First-principles data

Within r²SCAN, an O atom (of a hydroxyl; neighbours Ga at 1.84 Å (which has 5 O), Zn at 1.95 Å (4 O); H at 0.962 Å; 0.96 Å from the defect) at interstitial H (charge -1; as a hydroxyl; nearest metals Ga at 2.4 Å, Zn at 2.5 Å, Ga at 2.7 Å, In at 2.9 Å and Zn at 3.0 Å) in a-InGaZnO4 (low density, 5.53 g/cc) (remark: not checked against measurements; a learned potential made the glass; metals trap two of the electrons, and in HSE06 such forms are almost never as stable as charge +1; includes a lasting rearrangement of the glass; without the cell's charged background, about 0.2 eV higher per unit of positive charge; with the core hole its sign may differ) is found to have an initial-state O 1s binding-energy shift (relative to its element's mean in the defect-free film) of 0.58 eV and an initial-state O 1s binding-energy shift (relative to the same atom without the defect) of 0.77 eV.